First-principles data

Crystal, Space group, Case, Functional, Remark, Result
L21 AlMnCo2, -, (331) face, r2SCAN, -, surface formation energy 2.55 J m-2
Zn2SiO4 phase III, -, -, HSE06, -, HSE06 minimum same-k energy spacing from the lowest conduction band to the next near the conduction band minimum (up to 5 eV) 1.68 eV
monoclinic Al5Cu5GeO12, No. 6, -, r2SCAN+U, -, barrier height for layer gliding 0.86 meV/Å^2; interlayer slip barrier (harder-to-shear interface if there are two) 0.86 meV/Å^2
monoclinic sodium neodymium iron oxide (NaNd2FeO6), No. 4, -, r2SCAN+U, 4f moments left out, largest atomic magnetic moment 2.72 Bohr magnetons; saturation magnetic polarisation Js 0.00 T; energy gain of the FM state over the most stable alternative spin configuration -3 meV per magnetic atom
tetragonal ordered Ge0.1Si0.9, No. 82, -, HSE06, -, computed lowest direct bandgap 1.23 eV; computed Eg^SOC 1.09 eV
hexagonal Tb2OSeF2, No. 176, -, r2SCAN, -, volume 16.1 Å3/atom
CaRhAl, Pnma, (102) surface, r2SCAN, -, surface formation energy 1.05 J m-2
triclinic silver aluminum sulfide (Ag3Al5S9), No. 1, no spin, r2SCAN+rVV10, -, formation energy -0.94 eV per atom